{"formula": "monoclinic Ga₃Ge", "sg": "C2/m", "xc": "GGA-PBEsol", "volume [Å³ per atom]": 18}
{"formula": "Ba2ZrTiO6", "sg": "Amm2", "xc": "rSCAN", "remark": "doubtful", "hole mass (harmonic mean over directions) [m_e]": 1.237}